{"compound": "InGaZnO4 (amorphous, quench rate = 270 K/ps)", "system": "In atom (bonded to 5 O at 2.09 to 2.13 Å), quenched structure 7, no defects", "method": "r²SCAN with semicore states", "remark": "such values missed their lab check, which had only other elements; a learned potential made the glass", "QCC C_Q for In-115 [MHz]": 274}